DFT results

When beta-VLi3F6 is calculated with vdW-DF2, the calculated E_LUMO − E_HOMO is 0.488 eV.

When a neutral Sb vacancy in Rb5AgSb2 (R-3m) (32-atom cell) is calculated with vdW-DF-cx (remark: doubtful), the net spin magnetic moment per cell is 0.011 Bohr magnetons and the max. atomic spin moment ms is 0.001 Bohr magnetons.

We ran r2SCAN on the (11-20) surface of MgZnS2 (P3m1) (7.8 Å film) and found that its E_surf is 0.54 J/m^2.

We ran r2SCAN+rVV10+SOC on TiCoSi (P31m) and found that its electronic density of states near the Fermi level (within about 0.4 eV) is 0.621 states/eV per atom.

When In3RhMg12 (P4/mmm) is calculated with r2SCAN, the a is 4.419 angstrom and the cell length c is 17.15 angstrom.

We ran MS0 on a (110) slab of MnK2H6 (Fm-3m) (5.7 Å slab) (remark: doubtful: it includes the strain energy of another functional's geometry) and found that its E_surf is 0.21 J/m^2.

When a (11-20) slab of FeLaSi2 (R-3m) (5.9 Å slab) is calculated with r2SCAN (remark: doubtful: it includes the strain energy of another functional's geometry), the E_surf is 1.51 J/m^2.

When a (110) slab of PtTa (Cmcm) (10.8 Å slab) is calculated with PET-MAD-S 1.6 (machine-learned potential), the E_surf is 2.34 J/m^2.

We ran PET-OMat-S (machine-learned potential) on the (110) surface of Cs5AgBr4 (I4/mmm) (7.2 Å film) and found that its E_surf is 0.07 J/m^2.

We ran HISS on the (010) surface of Zr3Ti2TaN6 (C2/m) (9.4 Å film) and found that its vacuum work function is 2.43 eV.

When a (100) slab of In2AuBaGe (I4mm) (7.0 Å slab) is calculated with optB88-vdW, the vacuum work function is 3.83 eV.

When Au4CdSb3 (Cmmm) is calculated with PBEsol, the calculated E_gap is 0.00 eV.

We ran HSE06+D3(BJ) on a sheet of PdGeSe4 (P2/m) (2 layers) and found that its electron affinity χ is 5.38 eV.

When a (10-10) thin film of GaCo3Mg2 (~8 Å thick, indexed on the ordered crystal's axes, outermost Co replaced by Cu) is calculated with PBEsol, the net magnetic moment μ is 0.44 μ_B/atom.

When a (10-10) slab of ordered K2.5Li0.5Sb (R-3m) (5.1 Å slab) is calculated with HISS, the electron affinity χ is 1.52 eV.

When a (101) slab of CuNi4Co (P4/mmm) (7.2 Å slab) is calculated with HSE06 (remark: doubtful: the cells may be in different spin or electronic states, so their differences needn't come from the stated change), the net magnetic moment μ is 0.90 μ_B/atom.